crystal & space group & method & remark & highest phonon wavenumber at q = 0 (without LO–TO splitting) [cm-1] \\
\hline
NiGe4 & No. 152 & SevenNet-0 (machine-learned potential) & without LO-TO splitting & 214 \\